Q: What does LDA give for a two-dimensional structure of molybdenum selenide (MoSe2) (at the lattice parameters of MoS2)?
A: The lowest optical phonon frequency at Γ (imaginary shown as negative) is 171.9 cm⁻¹.